crystal	space group	system	method	remark	result
single Nb adatom at a close-packed step on the Ta(110) surface	-	-	RPBE	the same calculation in r2SCAN+rVV10 missed its lab check on metal adatoms	adsorption energy at the step foot, relative to the free atom (negative = bound) -6.387 eV
HfO₂ on Al₂O₃ (both amorphous)	-	Al atom (bonded to 5 O at 1.71 to 2.10 Å; 3.3 Å from the defect's centre; 0.9 Å into the amorphous Al2O3 from the interface) at an O vacancy with added F (charge +1; 0.1 Å into the amorphous Al2O3 from the interface) in a stack	HSE06	one small model of the interface; includes a wider rearrangement of the stack; atoms move off their sites	IAO-derived net atomic charge q(Al) in the ground state 1.27 e
interstitial O in amorphous In-Ga oxide (In:Ga = 1:1)	-	at a site where it rests at charge 0 as a peroxide ion, with O bonded to Ga at 1.90 Å, In at 2.18 Å, In at 2.53 Å, and O bonded to In at 2.13 Å, In at 2.43 Å	HSE06 (relaxed in HSE06)	a learned potential made the glass; not checked against measurements, and a related check on crystals missed; one site in one model; a lower form of another sort isn't counted	(1-/2-) double acceptor level below the conduction band 1.56 eV; (1-/2-) double acceptor level above the valence band 1.07 eV
the reaction Ir(cod)(Cp)* → Ir(cod)* + (Cp)* on Ir(111) precovered with 7.4 O per nm²	-	1.61 nm² cell, cod: 1,5-cyclooctadiene	harmonic transition-state theory on optB88-vdW//rev-vdW-DF2	the same calculation in rev-vdW-DF2 missed its lab check on clean surfaces' barriers; any barrier to entering the layer is left out; DFT didn't follow the whole path; may be too fast, as any rise to the separated fragments isn't counted	log10 of the reactive sticking coefficient at 300 °C, neglecting site blocking by the layer -4.4
fluorinated rutile SnO2(110), with 9.3 F per nm²	-	reaction Sn(C2H5)4* → Sn vacancy + Sn(C2H5)4(g) at a top Sn atom (originally bonded to 5 O and 1 F), 1.29 nm² cell	HSE06-D3(BJ)//r2SCAN+rVV10	not checked against measurements; a state may be metastable; sensitive to the slab's thickness	ΔE_des of the etch product 1.18 eV
Y- and W-codoped o-HfO₂ (Pca2₁), Y at 12.5% and W at 6.25% of the cation sublattice	-	zero stress, single Hf₂₆Y₄W₂O₆₄ SQS cell, homogeneous polarization switching with polar and spacer layers interchanged	r2SCAN	not checked against measurements; another path to the same state is lower	energy barrier to polarisation reversal, ΔEb 43.6 meV per formula unit
(-111)-oriented monoclinic ZrO₂ after surface hydroxylation (4.5 × 10¹⁴ OH/cm² in bridging sites)	-	O atom (bonded to C; one of 5 alike) of intact adsorbed W(CO)6, 0.75 nm⁻² coverage	r2SCAN on r2SCAN+rVV10 geometries	-	net Bader charge of the oxygen atom in the ground state -1.16 e; O Bader charge (core-hole state, incl. hole charge) -0.71 e; ΔN_Bader of the adsorbate (core-hole state minus ground state, overestimates charge transfer) 0.08; initial-state ΔBE(O 1s) range across like atoms (max − min) 0.10 eV
GaN	-	Rh interstitial (Rhᵢ), charge -1, atom: Ga with 2 N at 1.87 to 1.91 Å and 1 Rh at 2.16 Å, 2.2 Å from the defect	HSE06 ΔSCF on r2SCAN geometries	such values missed their lab check, which had only other elements	Ga 2p XPS chemical shift relative to the defect-free host -0.54 eV
amorphous In-Ga mixed oxide with a molar In-to-Ga ratio of 2:1	-	O atom (bonded to 1 In and 2 Ga; 2.59 Å from the defect) at interstitial H (charge -1; as H on metal; nearest metals Ga at 1.8 Å, In at 1.9 Å, Ga at 2.5 Å, Ga at 2.9 Å and Ga at 3.1 Å)	HSE06 on r2SCAN geometries	such values missed their lab check; a learned potential made the glass; usually not the lowest form at this charge	C_Q(¹⁷O) 6.62 MHz
aqueous oxidation of the Si-Si bond of Si(OH)-Si at a corner of a ten-atom cage cut from silicon and capped with H, as on a (111) face (a cluster model of silicon) by peracetic acid with HF	-	stepwise oxidation mechanism, with 3 additional explicit waters, etchant as a preformed complex at 1 M	ωB97M-V/SMD//B3LYP-D4	this method missed its lab check	electronic energy of the reactant complex relative to the isolated reactants -35.2 kJ mol⁻¹; relative electronic energy of TS1 (Si–O formation and 2 H transfers, separated reactants taken as zero) 14.5 kJ mol⁻¹; electronic energy of the adduct intermediate relative to the separated reactants 5.3 kJ mol⁻¹; electronic energy of the second transition state relative to the separated reactants (Si-O forms, Si-Si breaks and O-O breaks) 27.8 kJ/mol; electronic energy of the product complex relative to the isolated reactants -546.1 kJ mol⁻¹
Si	-	Au–Al defect pair (Au_Si–Al_Si), lowest formation energy configuration for each q	DD-r2SCAN	-	P_min (q = -1, EF at VBM), lowest principal value of the elastic dipole tensor Pij (P > 0 for expansion) -4.8 eV; intermediate principal value of the force dipole tensor (elastic dipole, positive for dilation of the crystal) in the -1 charge state, EF at the valence band top 4.6 eV; P_max(q = -1, EF = E_VBM), largest eigenvalue of the elastic dipole tensor (positive = expansion) 12.9 eV
reaction N₂H₄* → NH₂NH* + H* on Ru(0001) precovered with 1.3 DMPD per nm²	-	1.59 nm² cell, dmpd: 2,4-dimethylpentadienyl	r2SCAN+rVV10//rev-vdW-DF2	the same calculation in rev-vdW-DF2 missed its lab check on clean surfaces' barriers; the clean surface's cell may differ in width	TS energy shift, covered minus clean surface, gas-referenced 0.28 eV
monolayer Cl-terminated Ge(111) (one Cl per top Ge atom) after uptake of a further 6.4 Cl atoms per nm²	-	reaction HCl(g) → Cl(surface) + 1/2 H2(g), simulation cell with a 1.25 nm² cross-section parallel to the surface	rev-vdW-DF2//r2SCAN+rVV10	r2SCAN+rVV10 missed its lab check on metals; a rebuilt layer, which a real surface needn't reach	avg. reaction energy, zero to current coverage -0.18 eV
NH₃* → NH₂* + H* on Si/Ti-terminated Ti₅Si₃(0001)	-	-	RPBE//rev-vdW-DF2	not checked against measurements; the program warned about an electronic state	reaction energy at infinite separation of the adsorbed species -1.30 eV
homogeneous gas reaction SnCl₂ + SiHCl → Sn(SiHCl₂)Cl (bond insertion)	-	-	PW6B95-D3(BJ)//ωB97X-D3(BJ)	-	enthalpy change from reactants to products at 298 K -154.7 kJ mol⁻¹
β-Ga2O3	C2/m	N on O's site next to a vacancy of O, on the O site with 4 Ga neighbours at a mean 2.01 Å and the O site with 4 Ga neighbours at a mean 2.01 Å, net spin 1 μB at charge +2 and 0 μB at charge +1, in a metastable form at charge +2	HISS	such barriers missed their lab check, and real ones can be far lower	classical thermal barrier for electron capture from the 1D configuration-coordinate model, starting charge state +2 0.81 eV; electron capture barrier from Marcus theory (initial charge state +2) 0.58 eV